With PBE+D3(BJ), we obtain for a (010)-oriented surface of Zn2CdMgO4 [Amm2] (12.0 Å film) a work function of 5.37 eV. Calculations on a (0001)-oriented surface of K3P [P6_3/mmc] (10.1 Å film) with PBE+D3 yield an ionization energy of 2.11 eV. With HSE06@PBE, we obtain for SnSrS3 [Pnma] a computed minimum vertical band gap of 1.778 eV. Calculations on spinel Cr2CdS4 [Fd-3m] with PBEsol yield a computed widest band gap in the vicinity of the Fermi level of 0.205 eV and a computed E_LUMO − E_HOMO of 0.205 eV. As measured, Cr2CdS4 (Fd-3m) has an optical gap of 1.6 eV (spinel, 298 K). Calculations on a substitutional Ga impurity at the Fe site in NiPdPtFe [Pmmm] (12.5% Ga) with PBE yield a DOS within ~0.4 eV of E_F of 0.824 states/eV per atom, a spin polarisation near the Fermi level of -48.29 %, a net spin magnetic moment per cell of 33.24 Bohr magnetons and a maximum site-projected spin moment of 3.132 Bohr magnetons. Calculations on GeSi15 [P3m1] with PBEsol yield a cell parameter a of 3.841 angstrom and a c-axis length of 25.38 angstrom. With PET-OMat-S (machine-learned potential), we obtain for AlAu [P2_1/m] a mean atomic volume of 17.5 Å^3/atom. Calculations on the (0001) surface of β-Si3N4 [P63/m] (4.4 Å film) with PBEsol yield an electron affinity χ of 4.62 eV. Experiment gives Si3N4 (amorphous) an electron affinity of 2.1 eV.